Calculated properties

* hydroxylated monoclinic ZrO2(-111), with 4.5 bridging OH per nm², reaction O-H* + Hf(MeCp)2Me(OMe) → O-Hf(MeCp)2Me* + MeOH (Hf(MeCp)2Me(OMe) = methoxo(methyl)bis(methylcyclopentadienyl)hafnium), 1.33 nm² cell: optB88-vdW//r2SCAN+rVV10 (remark: not checked against measurements) ΔE_rxn (separated reactants → adsorbed products) -1.79 eV, energy of the separated products relative to the separated reactants -0.98 eV, byproduct desorption energy, E_des 0.81 eV
* initially bare Mo(100), after adsorbing 10.1 S per nm², reaction H2S(g) → S(surface) + H2(g), 0.79 nm² cell: rev-vdW-DF2//r2SCAN+rVV10 (remark: r2SCAN+rVV10 missed its lab check; r2SCAN+rVV10's magnetism here may be an artefact) ΔE_r averaged over coverage from 0 to this value -2.83 eV
* As–Os pair (neutral atoms, isolated), lowest electronic state found, head-on collision, by centre-of-mass energy: scalar-relativistic Hartree-Fock (remark: not checked against measurements) turning-point distance for a collision energy of 1000 eV 0.674 Å, turning-point distance for a collision energy of 3000 eV 0.4988 Å
* interstitial O in a stack of orthorhombic Hf0.5Zr0.5O2 between TiN(111) electrodes with 5.6 more O per nm², 1.5 Å from the electrode's outer plane at interface 2, 6.3×10¹³ per cm²: HSE06 (remark: one site in one model; the defect moves or rebonds away from this site; run without spin) number of electrons the electrode gains from the defect, from Bader analysis -0.67, Bader effective charge of the O atom (negative = electrons gained) -1.38 e
* gaseous Rh(acac)(cod), name: (acetylacetonato)(1,5-cyclooctadiene)rhodium: ωB97M-V//ωB97X-D3(BJ) (remark: the ion is at best metastable) Rh-centred 4d character of the orbital holding the additional electron in the structurally relaxed anion 46 %, C-centred 2p character of the orbital holding the additional electron in the structurally relaxed anion 40 %, fraction of the relaxed anion's excess-electron orbital outside the occupied free-atom shells 5 %, r.m.s. radius of the attached electron's orbital in the geometry-optimised anion 2.0 Å
* dissociation of adsorbed HCN into adsorbed CN and H on the Al/Ni-terminated NiAl(110) surface: optB88-vdW//rev-vdW-DF2 (remark: the same calculation in rev-vdW-DF2 missed its lab check) energy barrier for the surface reaction from the adsorbed initial state 1.05 eV, energy of the activated complex relative to the reactant in the gas phase -0.12 eV
* gas-phase dissociative ionization e⁻ + Ru(C6H6)(cod) → Ru(cod) + C6H6⁺ + 2 e⁻, cod: 1,5-cyclooctadiene: ωB97M-V//ωB97X-D3(BJ) (remark: not checked against measurements) 0 K thermochemical limit for the reaction 11.58 eV
* amorphous InGaZnO4 of low density (4.75 g/cm³), Zn atom (bonded to 4 O at 1.97 to 2.02 Å), defect-free, quenched sample 5: HSE06 on r2SCAN geometries (remark: such values missed their lab check; a learned potential made the glass) C_Q(⁶⁷Zn) 29.7 MHz
* diamond cubic Si in Fd-3m, B on Si's site next to interstitial Fe, charge +1, spin 2, about Cs symmetry, nucleus: Si with 1 B at 2.14 Å, 3 Si at 2.37 to 2.45 Å and 1 Fe at 2.64 Å, 2.64 Å from the atom with the most spin: PBEsol on HSE06 geometries spin density integrated over the atom's Voronoi cell 0.026 electrons
* two-step thermal ALD of Al₃Sc by exposure of Al/Sc-terminated Al₃Sc(111) to the [Sc(acac)3] precursor and then the AlH(CH₃)₂ co-reactant, doses: 10 Pa for 2 s then 100 Pa for 10 s, with 5 s purges, acac: acetylacetonate: a mean-field microkinetic model on rev-vdW-DF2 (worse than guessing on published processes) (remark: this model missed its lab check; the model has no sink for the precursor's carbon, so any that stays limits growth; the cycles deposit an excess of the co-reactant's metal, with solid C favoured; the co-reactant alone keeps depositing its own metal) net per-cycle Al growth at 200 °C 670 atoms/nm², net per-cycle Sc growth at 200 °C 0.00 atoms/nm², net per-cycle Al growth at 300 °C 81000 atoms/nm², net per-cycle Sc growth at 300 °C 0.0081 atoms/nm², net per-cycle Al growth at 400 °C 600000 atoms/nm², net per-cycle Sc growth at 400 °C 0.00 atoms/nm²
* amorphous SiO2 with 4.1 OH per nm², reaction O-H* + TiBr4 → O-TiBr3* + HBr, 1.45 nm² cell, gas at 10 Pa: transition-state theory on HSE06-D3(BJ)//r2SCAN+rVV10 (remark: r2SCAN+rVV10 missed its lab check on sticking probabilities; a higher saddle may lie on the way; a lower path may exist; one patch of a glass that a learned potential made; the adsorbed and transition states count from slightly different forms of the surface; the slab has a lower form) log10 of the net turnover frequency in s⁻¹ at 150 °C, neglecting competing reactions 3.1, log10 of the net turnover frequency in s⁻¹ at 250 °C, neglecting competing reactions 2.3, log10 of the net turnover frequency in s⁻¹ at 350 °C, neglecting competing reactions 1.8, log10 of the net turnover frequency in s⁻¹ at 450 °C, neglecting competing reactions 1.4
* RhAl in #221, V_Rh: PBEsol + defect scattering theory (remark: not checked against measurements; may not be converged with the cell's size) dρ_0/dc (c → 0) 5.11 μΩ cm per at.%